Simulation summary

1. TiCu2Pd (space group P4/mmm): WC (remark: doubtful: it includes the strain energy of another functional's geometry) ΔH_mix relative to TiPd3 (Pm-3m) and TiCu3 (Pm-3m) 21.08 meV/atom
2. tetragonal Ti2Cu5Pd (space group I4/mmm): r²SCAN (remark: doubtful: the cell and its end members may not have kept one structure) ΔH_mix relative to TiPd3 (Pm-3m) and TiCu3 (Pm-3m) 11.02 meV/atom